{"formula": "AlSc", "sg": "No. 221", "case": "solute Ir atoms, chemical potentials bounded by the elemental phases or spontaneous vacancy formation, competing compounds not considered", "xc": "PBEsol on r2SCAN geometries", "remark": "the same calculation in r2SCAN missed its lab check; this route is in doubt", "Sc-rich equilibrium activation enthalpy of diffusion via V_Al, with its most stable site as the zero of energy [eV]": 3.02, "equilibrium activation energy for diffusion by the Al vacancy mechanism, relative to its most stable site (Al-rich limit) [eV]": 3.96}
{"formula": "TiN", "sg": "Fm-3m", "case": "cleavage through a sheet of Ir on Ti sites in the (100) plane, 2.79 Ir per nm² or 1 per 4 primitive cells of the plane, neutral cell, cut between atomic planes 2.12 Å apart, with Ti and N outermost on both sides", "xc": "r2SCAN", "normal traction Tn at rigid opening δ = 2.2 Å [GPa]": 2.28}
{"formula": "WOF4* → WOF3* + F* on W-precovered, Si-terminated tetragonal WSi2(112) (18.5 W/nm²)", "case": "periodic surface cell of 1.24 square nanometres", "xc": "harmonic transition-state theory on r2SCAN+rVV10//rev-vdW-DF2", "remark": "the same calculation in rev-vdW-DF2 missed its lab check on clean surfaces' barriers; the layer is metastable; only an estimate, as no saddle converged; may be too fast, as any rise to the separated fragments isn't counted", "log10 of the reaction probability per incident gas molecule at 300 °C": 0.0}
{"formula": "AlEt3 adsorbed on GaN(0001), with OH on three in four of the top Ga atoms and H2O on the rest", "case": "non-dissociative adsorption, θ = 0.95 nm⁻²", "xc": "rev-vdW-DF2//r2SCAN+rVV10", "remark": "not checked against measurements; the slab has an unscreened polarization field; counts from the monomer, though the vapour can be largely dimers; the surface is metastable, as it has a lower form; at best metastable, as a reacted form is lower in r2SCAN+rVV10", "ΔE_ads (negative means binding) [eV]": -1.02}
{"formula": "gaseous Pt(CO)2(NCMe)⁺", "case": "doublet, rearranged, cation of: (acetonitrile)dicarbonylplatinum", "xc": "ωB97X-D3(BJ)", "zero-point vibrational energy [eV]": 1.718}
{"formula": "Ir_i in amorphous La2O3", "case": "q = 0, ensemble mean over amorphous models, lowest-energy site in each", "xc": "DD-PBE0 on r2SCAN geometries", "remark": "not checked against measurements; a learned potential made the glass; charge or spin leaves the guest in some cells; the glass settled further in some cells", "E_sol vs. isolated Ir atom [eV]": -4.42}
{"formula": "gas-phase silylation Pt(CH3)3Cp + SiH4 → Pt(SiH3)(CH3)2Cp + CH4", "xc": "transition-state theory with Eckart tunneling on PBE0-D3(BJ)//ωB97X-D3(BJ)", "remark": "not checked against measurements; part of the path wasn't followed, so the barrier may be higher; a lower saddle may exist; one step's saddle wasn't found in DFT", "log₁₀ of the rate coefficient in cm³ molecule⁻¹ s⁻¹ at 100 °C in the high-pressure limit": -32.4, "log₁₀ of the rate coefficient in cm³ molecule⁻¹ s⁻¹ at 200 °C in the high-pressure limit": -28.5, "log₁₀ of the rate coefficient in cm³ molecule⁻¹ s⁻¹ at 300 °C in the high-pressure limit": -25.9, "log₁₀ of the rate coefficient in cm³ molecule⁻¹ s⁻¹ at 400 °C in the high-pressure limit": -24.1}
{"formula": "zinc-blende GeSi", "case": "Hg_Si, an ordered alloy, charge 0, spin 1, about C3v symmetry, nucleus: Si with 4 Ge at 2.40 Å, 5.97 Å from the atom with the most spin, mean of 6 alike", "xc": "DD-PBE0 on HSE06 geometries", "remark": "the ground state is unsure; the isotropic part lacks core polarization", "Fermi-contact hyperfine coupling a for silicon-29 [MHz]": -2.91, "²⁹Si dipolar hyperfine coupling T (A∥ = a_iso + 2T) [MHz]": -1.25}